Computed values

a mean-field microkinetic model on r²SCAN+rVV10//rev-vdW-DF2 (worse than guessing on published processes) gives thermal ALD of molybdenum on Mo(110) with MoOF4 as the precursor, followed by HI and then H2 (doses: 10 Pa for 2 s then 100 Pa for 10 s then 100 Pa for 10 s, with 5 s purges) (remark: this model missed its lab check; saturation is unsure, as dense layers rebuild the surface; self-limited growth) a net Mo growth per cycle (400 °C) of 0.28 atoms/nm².